MgIr8Al7 (R-3m) by r2SCAN → shear modulus 142 GPa, Young's modulus 355 GPa
Sc3C4 (P4/n) by r2SCAN → shear modulus 88 GPa, Young's modulus 218 GPa
Ga3Co8Fe4Ge (R-3m) by r2SCAN → shear modulus 105 GPa, Young's modulus 269 GPa
Y2PrSr2As4Br (P6_3/mmc) by r2SCAN+rVV10 → shear modulus 35 GPa, Young's modulus 87 GPa
Y3O4I (P4/mmm) by r2SCAN → shear modulus 26 GPa, Young's modulus 70 GPa
Pt3Zr3Sc2 (P6_3/mcm) by r2SCAN → shear modulus 26.1 GPa, Young's modulus 73.5 GPa
V4SiC3 (P6_3/mmc) by r2SCAN → shear modulus 154 GPa, Young's modulus 384 GPa
V3Nb6O11 (P1) by r2SCAN+U → shear modulus 91 GPa, Young's modulus 231 GPa
P-phase NbNaO3 (Pbcm) by r2SCAN → shear modulus 68 GPa, Young's modulus 171 GPa
PtPd3Ca6O12 (P-1) by r2SCAN → shear modulus 48 GPa, Young's modulus 127 GPa
Co5V3TiScLi3Ge5 (Cm) by r2SCAN+rVV10 → shear modulus 100 GPa, Young's modulus 248 GPa
TaHf2Sc3B12 (P6/mmm) by r2SCAN → shear modulus 240 GPa, Young's modulus 536 GPa
FeO (Ama2) by r2SCAN+U → shear modulus 58 GPa, Young's modulus 155 GPa [observed: FeO (cubic, Fm-3m): shear modulus 46.8 GPa (single crystal, isotropic average from single-crystal constants, nonstoichiometric wüstite, zero-pressure value of linear fit, GHz ultrasonic interferometry)]
VMn (Pm-3m), no spin by r2SCAN → shear modulus 138 GPa, Young's modulus 353 GPa
PbTe (P6_3/mmc) by r2SCAN+rVV10 → shear modulus 25 GPa, Young's modulus 62 GPa [observed: PbTe (Fm-3m): Young's modulus 58 GPa; PbTe (rock salt, Fm-3m): shear modulus 21.1 GPa (ultrasonic sound velocity)]
B2P2O7F2 (P-3) by r2SCAN → shear modulus 25 GPa, Young's modulus 60 GPa